Calculated properties

tetragonal SrNb4O6(001) on cubic RbCaF3(100) / r2SCAN+rVV10 with HSE06 band edges (remark: this method failed a lab check: a barrier's change between two metals on one substrate) / n-type SBH: 0.76 eV / p-type SBH: 7.96 eV
hexagonal Nb5N6(0001)/delafossite PtCoO2(0001) interface / r2SCAN+rVV10 / separation work: 4.39 J/m² / minimum interfacial distance: 1.99 Å / work function of Nb5N6 minus that of PtCoO2: -4.34 eV
Fm-3m Rh(100) on P63/mmc InGaO3(11-20) / r2SCAN+rVV10 (remark: this method failed a lab check: work of separation) / separation work: 2.09 J/m²
rhombohedral SrCN2(01-12) grown on hexagonal SrCuAs(10-10) / r2SCAN+rVV10 with HSE06 band edges / valence band step from SrCuAs to SrCN2: -2.60 eV / conduction band step from SrCuAs to SrCN2: 1.28 eV
Lu0.6B0.4O1.5 deposited on GaN / r2SCAN with hybrid band edges (remark: a learned potential made the glass) / hole injection barrier: 0.965 eV
Pmc21 ScAlN2(100) [wurtzite (11-20)] on Pnma SrZnO2(001) / r2SCAN+rVV10 / separation work: 2.57 J/m² / minimum interfacial distance: 1.76 Å / interfacial dipole shift: 2.09 eV
tetragonal CoPt(001)/cubic Cs2SnCl6(100) interface / r2SCAN+rVV10 (remark: this method failed a lab check: work of separation) / separation work: 0.32 J/m²
cubic KCl(100)/cubic Ag3PO4(100) interface / r2SCAN+rVV10 / separation work: 0.63 J/m² / minimum interfacial distance: 2.52 Å / interfacial dipole shift: -1.71 eV